| Formula | Symmetry | Case | lab value | Method | Remark | Result |
|---|---|---|---|---|---|---|
| Cd$_2$NF(11$\bar{2}$0) slab | R$\bar{3}$m | t$_{film}$ = 5.2 Å | - | RPBE | doubtful: it includes the strain energy of another functional's geometry | surface energy γ 1.0 J/m2 |
| Pb$_3$Cd$_2$S$_3$Te$_2$(11$\bar{2}$0) slab | R3m | t$_{film}$ = 8.4 Å | - | PET-OMAD-S (machine-learned potential) | - | surface energy γ 0.3 J/m2 |
| PbCl2-type barium dichloride | - | $\mathrm{Te_{Cl}}$ (12-fold site), 6.25% Te doping | - | HSE06@PBE | - | calculated widest gap in the density of states around E$_F$ 2.998 eV; calculated energy of the lowest unoccupied state relative to the highest occupied state 1.269 eV; net spin magnetization integrated over the cell 1 Bohr magnetons; highest spin magnetic moment among all atomic sites 0.325 Bohr magnetons |
| ordered GeS$_{0.5}$Te$_{0.5}$ | Cm | - | - | WC | - | calculated smallest direct gap 0.656 eV |
| CoFe | Cmme | - | CoFe (ordered CsCl type, Pm-3m): saturation moment per atom = 2.5 μB (298 K, atomically ordered, approximate value) | PBE | - | net magnetization 2.1 μB/atom |
| zinc germanium dinitride (ZnGeN$_2$) | P2$_1$/c | (010) face, t$_{film}$ = 15.9 Å | - | PBEsol | - | electron affinity χ 4.3 eV |
| TiNbAlC | P$\bar{6}$m2 | - | - | PBEsol | - | density of states within about 0.4 eV of the Fermi energy 0.344 states/eV per atom |
| gallium monophosphide (GaP) | - | (110) face, t$_{film}$ = 5.8 Å | bulk GaP (F-43m): smallest direct gap = 2.78 eV (298 K, at zone centre) | PBE+D3 | - | calculated smallest direct gap 0.880 eV |
| NbW(010) slab | Cmmm | t$_{film}$ = 11.4 Å | - | PBE | - | workfunction 4.6 eV |
| NiAs-type NiTe | P63/mmc | (11-20) surface, 6.0 Å film | - | r2SCAN | - | density of states within about 0.4 eV of the Fermi energy 0.763 states/eV per atom |
| ordered Mg$_{0.5}$Cd$_{0.5}$S(110) slab | P4/mmm | t$_{film}$ = 8.0 Å | - | PBE | doubtful: the gap is so narrow that the bands may be crossed or inverted | calculated smallest direct gap 1.298 eV |
| LiAgF2 | I-42d | Pb substituting for Li, 1 in 8 | - | optB88-vdW | doubtful: it includes the strain energy of another functional's geometry | energy of substitution 3.3 eV |
| AlGaO$_3$ | R3c | - | - | PBEsol | - | ε(0) 13 |
| ordered Sn$_{0.5}$Ge$_{0.5}$O$_2$ | P2$_1$/c | - | - | LDA | - | average volume per atom 10 Å³/atom |
| Ta$_2$NbRu$_3$(110) slab | P4/mmm | t$_{film}$ = 4.3 Å | - | PBE | - | density of states within about 0.2 eV of the Fermi energy 1.203 states/eV per atom |
| HfSSe | P3m1 | 2D form, layer count 1 | - | HSE06 | doubtful | IP 6.3 eV |